DFT results

Within r²SCAN+U, MnMgLa$_2$O$_6$ (space group R$\bar{3}$) is found to have a Mg quadrupolar coupling constant C$_Q$ (absolute value) of 1.35 MHz, a highest-frequency Mg NQR line of 0.406 MHz, an electric field gradient V$_{zz}$ at Mn of 0.29 ×10²¹ V/m², an asymmetry parameter of the electric field gradient at Mn of 0.06, a Mn quadrupolar coupling constant C$_Q$ (absolute value) of 2.32 MHz and a highest-frequency Mn NQR line of 0.697 MHz.